First-principles data

Within HSE06 with spin–orbit coupling, holes in ZrS₂ in R-3m is found to have a Seebeck coefficient at 900 K (doping 1e+18 per cm³) of 721 μV/K, a Seebeck coefficient at 900 K (doping 1e+19 per cm³) of 524 μV/K, a Seebeck coefficient at 900 K (doping 1e+20 per cm³) of 326 μV/K and a Seebeck coefficient at 900 K (doping 1e+21 per cm³) of 144 μV/K.
Electrons in BaZnPF in P4/nmm was studied in HSE06 with spin–orbit coupling, where its Seebeck coefficient at 900 K (doping 1e+18 per cm³) equals -511 μV/K, its Seebeck coefficient at 900 K (doping 1e+19 per cm³) equals -316 μV/K and its Seebeck coefficient at 900 K (doping 1e+20 per cm³) equals -130 μV/K.
Electrons in Mg₂ZnTe₃ in Cc was studied in r2SCAN with spin–orbit coupling, where its Seebeck coefficient at 900 K (doping 1e+18 per cm³) equals -491 μV/K, its Seebeck coefficient at 900 K (doping 1e+19 per cm³) equals -307 μV/K, its Seebeck coefficient at 900 K (doping 1e+20 per cm³) equals -195 μV/K and its Seebeck coefficient at 900 K (doping 1e+21 per cm³) equals -124 μV/K.
Within HSE06 with spin–orbit coupling, electrons in GeF2 in P212121 is found to have a Seebeck coefficient at 900 K (doping 1e+18 per cm³) of -732 μV/K, a Seebeck coefficient at 900 K (doping 1e+19 per cm³) of -534 μV/K, a Seebeck coefficient at 900 K (doping 1e+20 per cm³) of -339 μV/K and a Seebeck coefficient at 900 K (doping 1e+21 per cm³) of -166 μV/K.
Within r2SCAN with spin–orbit coupling, holes in KAsO₂ in Pbcm (remark: The holes are so heavy that they may hop rather than move in bands, which the calculation assumes) is found to have a Seebeck coefficient at 900 K (doping 1e+18 per cm³) of 865 μV/K, a Seebeck coefficient at 900 K (doping 1e+19 per cm³) of 666 μV/K, a Seebeck coefficient at 900 K (doping 1e+20 per cm³) of 468 μV/K and a Seebeck coefficient at 900 K (doping 1e+21 per cm³) of 268 μV/K.
Holes in SrNb₂V₂O₁₁ in Cm was studied in r2SCAN with spin–orbit coupling, where its Seebeck coefficient at 900 K (doping 1e+18 per cm³) equals 822 μV/K, its Seebeck coefficient at 900 K (doping 1e+19 per cm³) equals 624 μV/K, its Seebeck coefficient at 900 K (doping 1e+20 per cm³) equals 426 μV/K and its Seebeck coefficient at 900 K (doping 1e+21 per cm³) equals 235 μV/K.
Holes in Na₃Ir(NO₂)₆ in R-3m was studied in HSE06 with spin–orbit coupling, where its Seebeck coefficient at 900 K (doping 1e+18 per cm³) equals 800 μV/K, its Seebeck coefficient at 900 K (doping 1e+19 per cm³) equals 602 μV/K, its Seebeck coefficient at 900 K (doping 1e+20 per cm³) equals 403 μV/K and its Seebeck coefficient at 900 K (doping 1e+21 per cm³) equals 202 μV/K.
Electrons in Y3BiO7 in Cmcm was studied in r2SCAN with spin–orbit coupling, where its Seebeck coefficient at 900 K (doping 1e+18 per cm³) equals -598 μV/K, its Seebeck coefficient at 900 K (doping 1e+19 per cm³) equals -400 μV/K, its Seebeck coefficient at 900 K (doping 1e+20 per cm³) equals -212 μV/K and its Seebeck coefficient at 900 K (doping 1e+21 per cm³) equals -68 μV/K.
Within r2SCAN with spin–orbit coupling, holes in Ba₃Se₂S in Immm is found to have a Seebeck coefficient at 900 K (doping 1e+18 per cm³) of 757 μV/K, a Seebeck coefficient at 900 K (doping 1e+19 per cm³) of 559 μV/K, a Seebeck coefficient at 900 K (doping 1e+20 per cm³) of 363 μV/K and a Seebeck coefficient at 900 K (doping 1e+21 per cm³) of 180 μV/K.
Electrons in CsSb(PO₄)₂ in P-3 was studied in HSE06 with spin–orbit coupling, where its Seebeck coefficient at 900 K (doping 1e+18 per cm³) equals -644 μV/K, its Seebeck coefficient at 900 K (doping 1e+19 per cm³) equals -446 μV/K, its Seebeck coefficient at 900 K (doping 1e+20 per cm³) equals -251 μV/K and its Seebeck coefficient at 900 K (doping 1e+21 per cm³) equals -71 μV/K.
Electrons in NaNiIO6 in P312 was studied in HSE06 with spin–orbit coupling, where its Seebeck coefficient at 900 K (doping 1e+18 per cm³) equals -817 μV/K, its Seebeck coefficient at 900 K (doping 1e+19 per cm³) equals -619 μV/K, its Seebeck coefficient at 900 K (doping 1e+20 per cm³) equals -420 μV/K and its Seebeck coefficient at 900 K (doping 1e+21 per cm³) equals -223 μV/K.
Within r2SCAN with spin–orbit coupling, electrons in triclinic Mg₂B₂O₅ is found to have a Seebeck coefficient at 900 K (doping 1e+18 per cm³) of -545 μV/K, a Seebeck coefficient at 900 K (doping 1e+19 per cm³) of -348 μV/K and a Seebeck coefficient at 900 K (doping 1e+20 per cm³) of -165 μV/K.